With r²SCAN + SOC, we obtain for the Ba-Pb compound Ba<sub>2</sub>Pb in Pnma, orthorhombic a valence spin splitting of 0.00 meV, a valence spin splitting coefficient α of 0.00 eV Å, a conduction spin splitting of 0.00 meV and a conduction spin splitting coefficient α of 0.00 eV Å. With r²SCAN + SOC, we obtain for calcium tin sulfide (Ca<sub>3</sub>Sn<sub>2</sub>S<sub>7</sub>) in P6<sub>3</sub>, hexagonal a valence spin splitting of 0.00 meV and a conduction spin splitting of 0.00 meV. With r²SCAN + SOC, we obtain for C<sub>4</sub>H<sub>12</sub>Si in Pnma, orthorhombic a valence spin splitting of 0.00 meV, a valence spin splitting coefficient α of 0.00 eV Å, a conduction spin splitting of 0.00 meV and a conduction spin splitting coefficient α of 0.00 eV Å. With r²SCAN + SOC, we obtain for C12H15N5O8 in P-1 a valence spin splitting of 0.00 meV, a valence spin splitting coefficient α of 0.00 eV Å, a conduction spin splitting of 0.00 meV and a conduction spin splitting coefficient α of 0.00 eV Å.